According to DFT-PBEsol, ScTiPt (space group P-62m, No. 189) has an enthalpy of formation of -0.8 eV/atom.
At the DFT-PBEsol level, Ti3VRh4 (space group I4/mmm, No. 139) shows an enthalpy of formation of -0.6 eV/atom.
At the DFT (r2SCAN) level, MgIn2SnO6 (space group R3, No. 146) shows an enthalpy of formation of -2.1 eV/atom.
According to DFT-PBEsol, ordered Zr1.5Ti0.5TaGe2 (space group Amm2, No. 38) has an enthalpy of formation of -0.8 eV/atom.
According to DFT-PBEsol, ordered Ta0.75Nb0.25Ni2Cu (space group Fmm2, No. 42) has an enthalpy of formation of -0.2 eV/atom.
According to SevenNet-0 (machine-learned potential), CrNi4 (space group I4/m, No. 87) has an enthalpy of formation of -0.1 eV/atom.
According to SevenNet-l3i5 (machine-learned potential), Sc4FeBi (space group C2/c) has an enthalpy of formation of -0.4 eV/atom.
At the r2SCAN+SOC level, SnSi7GeC (space group Cm, No. 8) (remark: doubtful: it includes the strain energy of another functional's geometry) shows an enthalpy of formation of 0.2 eV/atom.
At the DFT-PBEsol level, MgSc2Fe (space group P4/mmm, No. 123) shows an enthalpy of formation of -0.2 eV/atom.
At the PET-OMat-S (machine-learned potential) level, Fe2Co3Si3 (space group Amm2, No. 38) shows an enthalpy of formation of -0.4 eV/atom.
According to hybrid DFT (HSE06), In3SnBi (space group C2/m, No. 12) (remark: doubtful: it includes the strain energy of another functional's geometry) has an enthalpy of formation of 0.1 eV/atom.
According to DFT-PBEsol, InGe3 (space group I4/mmm, No. 139) has an enthalpy of formation of 0.2 eV/atom.
At the SevenNet-l3i5 (machine-learned potential) level, CaBiSbO4 (space group C2/m) shows an enthalpy of formation of -1.8 eV/atom.
At the DFT (LDA) level, CsGeBiBr6 (space group P312, No. 149) (remark: doubtful: it includes the strain energy of another functional's geometry) shows an enthalpy of formation of -1.2 eV/atom.
According to hybrid DFT (HSE06), Ti15In6Bi2As (space group Fmmm) (remark: doubtful: it includes the strain energy of another functional's geometry) has an enthalpy of formation of -0.3 eV/atom.
At the r2SCAN+rVV10 level, a two-dimensional structure of InSbSe (space group Cm, No. 8) (number of layers: 1) (remark: doubtful: it includes the strain energy of another functional's geometry) shows an enthalpy of formation of -0.3 eV/atom.
At the OFR2 level, NaBi2NbO6 (space group P21/c) (remark: doubtful: it includes the strain energy of another functional's geometry) shows an enthalpy of formation of -1.9 eV/atom.
According to hybrid DFT (HSE06), CoPt2Ni3 (space group P-3m1, No. 164) (remark: doubtful: it includes the strain energy of another functional's geometry) has an enthalpy of formation of -0.2 eV/atom.
According to DFT-PBEsol, Ni2CuAl4 (space group Amm2, No. 38) has an enthalpy of formation of -0.4 eV/atom.
According to PET-OMAD-S (machine-learned potential), BaMgAuGa2 (space group Imm2, No. 44) has an enthalpy of formation of -0.5 eV/atom.
According to DFT (r2SCAN), wolframite-type GaNbO4 has an enthalpy of formation of -2.6 eV/atom.
According to DFT (r2SCAN), SnGe4CSi2 (space group P1, No. 1) has an enthalpy of formation of 0.2 eV/atom.
According to hybrid DFT (HSE06), Pd3Au2In2Sn (space group R3m, No. 160) (remark: doubtful: it includes the strain energy of another functional's geometry) has an enthalpy of formation of -0.4 eV/atom.
At the MS0 level, TiTaCo2 (space group P4/mmm) (remark: doubtful: it includes the strain energy of another functional's geometry) shows an enthalpy of formation of -0.3 eV/atom.